DFT results

Formula & Symmetry & Case & Method & E$_{vac}$ − E$_{F}$ [eV] \\
\hline
Pd5Cu2Ga & Pbam & (201) surface & r2SCAN & 4.90 \\